Crystal  Space group  Theory  Remark  Result
Li13Cr5O18  Fddd  r2SCAN+U+rVV10  the magnetic order is undecided  largest atomic magnetic moment 1.70 μ_B; μ0M 0.20 T; energy advantage of parallel spin alignment over the best alternative arrangement -1 meV per magnetic atom
Fe5Co7Si8  Pm  DFT (r2SCAN)  -  largest atomic magnetic moment 2.99 μ_B; μ0M 0.83 T; magnitude of the spin polarization at the Fermi level 99 %; energy advantage of parallel spin alignment over the best alternative arrangement 8 meV per magnetic atom
Li4MnO3  Imm2  DFT (r2SCAN)  -  largest atomic magnetic moment 3.77 μ_B; μ0M 0.00 T; energy advantage of parallel spin alignment over the best alternative arrangement -136 meV per magnetic atom
NiAlF6  P4/mmm  r2SCAN+U  the magnetic order is undecided  largest atomic magnetic moment 1.12 μ_B; μ0M 0.12 T; magnitude of the spin polarization at the Fermi level 100 %; energy advantage of parallel spin alignment over the best alternative arrangement 0.0 meV per magnetic atom
Cr2RuO6  P42/mnm  r2SCAN+U  -  largest atomic magnetic moment 2.04 μ_B; μ0M 0.26 T; magnitude of the spin polarization at the Fermi level 100 %; energy advantage of parallel spin alignment over the best alternative arrangement -121 meV per magnetic atom
MnC3S  C2/m  DFT (r2SCAN)  -  largest atomic magnetic moment 4.17 μ_B; μ0M 0.00 T; magnitude of the spin polarization at the Fermi level 0.0 %; energy advantage of parallel spin alignment over the best alternative arrangement -185 meV per magnetic atom
UMg2Au2  I4/mmm  DFT-PBE  -  largest atomic magnetic moment 2.60 μ_B; μ0M 0.00 T; magnitude of the spin polarization at the Fermi level 0.0 %; energy advantage of parallel spin alignment over the best alternative arrangement -10 meV per magnetic atom
Cs2CdMnCl6  P4/mmm  r2SCAN+U  -  largest atomic magnetic moment 4.50 μ_B; μ0M 0.00 T; energy advantage of parallel spin alignment over the best alternative arrangement -15 meV per magnetic atom
Gd4O5Se  P-3m1  DFT-PBE  -  largest atomic magnetic moment 6.79 μ_B; μ0M 0.00 T; energy advantage of parallel spin alignment over the best alternative arrangement -8 meV per magnetic atom
MnCoNiSb  F-43m  DFT (r2SCAN)  -  largest atomic magnetic moment 3.83 μ_B; μ0M 1.27 T; magnitude of the spin polarization at the Fermi level 52 %; energy advantage of parallel spin alignment over the best alternative arrangement 30 meV per magnetic atom
CoFe5O8  R-3m  DFT (r2SCAN)  -  largest atomic magnetic moment 3.71 μ_B; μ0M 0.56 T; magnitude of the spin polarization at the Fermi level 100 %; energy advantage of parallel spin alignment over the best alternative arrangement -273 meV per magnetic atom
LiFe2Co4Al  P4/mmm  DFT (r2SCAN)  -  largest atomic magnetic moment 2.86 μ_B; μ0M 1.39 T; magnitude of the spin polarization at the Fermi level 59 %; energy advantage of parallel spin alignment over the best alternative arrangement 246 meV per magnetic atom